First-principles data

Task: estimate the RPBE-D3(0) on r2SCAN+rVV10 geometries result for one He atom on free-standing graphene with a single C vacancy (remark: r2SCAN+rVV10 missed its lab check on the few such cases measured; partly strain, at r2SCAN+rVV10's lattice constant).
Answer: ETS − E_sheet − E_gas for permeation 3.57 eV

Q: What does DD-r2SCAN give for Ir on Ga's site in wurtzite GaN [P63mc] (net spin 0 μB at charge +2 and 1 μB at charge +1) (remark: such values missed their lab check)?
A: The emission linewidth at 0 K for electron capture by the +2 charge state is 0.42 eV and the full width at half maximum of the emission band at 0 K for hole capture at charge +1 is 0.42 eV.

Q: What does RPBE//rev-vdW-DF2 give for the reaction AlI3* + ScBr3* → AlBrI3* + ScBr2* on Al/Sc-terminated Al3Sc(111) (remark: this method puts whole depositions too far uphill)?
A: The reaction energy at infinite separation of the adsorbed species is 1.33 eV.

Q: What does scalar-relativistic CCSD(T) give for an isolated pair of neutral Cl and Ag atoms (lowest electronic state found, relative to the separate atoms) (remark: not checked against measurements)?
A: The interatomic potential at 0.3 Å is 5662.3 eV, the interatomic potential at 0.35 Å is 3907.0 eV, the interatomic potential at 0.4 Å is 2724.9 eV, the interatomic potential at 0.45 Å is 1958.8 eV, the interatomic potential at 0.5 Å is 1447.1 eV and the interatomic potential at 0.6 Å is 841.8 eV.

Q: What does PBEsol on rescaled r2SCAN geometries give for the V_Ta–O complex in tantalum heminitride (Ta2N) [No. 162] (remark: not checked against measurements)?
A: The base-10 logarithm of the number of vacancies per host atom needed to bind half of the oxygen atoms at 100 °C is -21.0, the base-10 logarithm of the number of vacancies per host atom needed to bind half of the oxygen atoms at 400 °C is -12.0 and the base-10 logarithm of the number of vacancies per host atom needed to bind half of the oxygen atoms at 800 °C is -7.8.

Q: What does HSE06 give for near-interface Si_C in SiO2/4H-SiC (polar faces) (3.8 Å into the 4H-SiC from interface 1, the Si face, (0001), of 4H-SiC against SiO2, at a site bonded to 4 Si) (remark: one site in one model)?
A: The net spin moment, q = +2 is 2 μ_B, the nearest-neighbor distance of the Si atom, to Si, charge state +2 is 2.21 angstrom, the intrinsic atomic orbital charge, Si atom, q = +2 is 0.02 e and the maximum Hirshfeld spin moment on a single atom (Si), charge state +2 is 0.44 μ_B.

Task: estimate the HSE06 + Boltzmann transport with a constant mean free path result for L21 Cu2ZrIn (r2SCAN structure) (remark: the same calculation in r2SCAN missed its lab check).
Answer: apparent Hall density at T = 295 K based on the magnitude of the average RH 3.08 ×10²² cm⁻³ and Hall mobility μH at 295 K per nanometer of mean free path 1.53 cm² V⁻¹ s⁻¹

Task: estimate the transition-state theory on rev-vdW-DF2//r2SCAN+rVV10 result for tetrakis(ethylmethylamido)hafnium adsorbed on bare amorphous Al2O3 surface (1.11 nm² cell, gas at 10 Pa) (remark: this method missed its lab check on desorption; crowded by its periodic images; includes a rearrangement of the surface; one patch of a glass that a learned potential made).
Answer: log10 of the equilibrium fractional coverage by the intact molecule at 250 °C, ignoring reactions 0.0

Task: estimate the r2SCAN+rVV10 result for bis(cyclopentadienyl)ruthenium adsorbed on a full inhibitor layer of (dimethylamino)trimethylsilane (bound by SiMe3(NMe2) → SiC5H14N* + ½ H2; 1.9 per nm²) on pristine Ru(0001) (1.57 nm² cell).
Answer: minimum distance between hydrogen atoms of the molecule and hydrogen atoms of the inhibitors 2.08 angstrom, z(Ru, precursor) − z(top heavy atom, undisturbed layer) 2.5 angstrom and Bader charge of the adsorbate 0.00 e

Q: What does PBEsol + Kubo-Greenwood give for randomly located niobium vacancy defects (V_Nb) in niobium disilicide (NbSi2) [No. 180] (5.8 per 100 lattice sites, or 17% of the Nb sites, atoms at rest, averaged over directions) (remark: not checked against measurements)?
A: The residual resistivity ρ0 is 204 μΩ-cm and the concentration-normalised residual resistivity of the defects is 35 μΩ cm per % of sites.

Task: estimate the PBEsol result for lanthanum and niobium co-doped ZrO2, monoclinic P21/c polymorph, 6.25% and 6.25% of cation sites respectively (stress-free, one quasi-random Zr28La2Nb2O64 cell) (remark: not checked against measurements).
Answer: smallest of the three pseudocubic lattice parameters 5.158 angstrom, intermediate pseudocubic lattice parameter 5.238 angstrom and largest pseudocubic lattice parameter 5.319 angstrom

Task: estimate the RPBE//rev-vdW-DF2 result for CH2NH2 adsorbed on Si-terminated t-MoSi2(112) (remark: the same calculation in rev-vdW-DF2 missed its lab check).
Answer: energy of formation from CH4(g), NH3(g) and H2(g) 1.02 eV